Formula & Space group & System & Theory & Electronic density of states near the Fermi level (within about 0.4 eV) [states/eV per atom] \\
\hline
Cu$_2$MoNi & P4mm, no. 99 & Pt$_{\mathrm{Ni}}$, substituted fraction x = 1/8 & DFT-HSE06 & 0.461 \\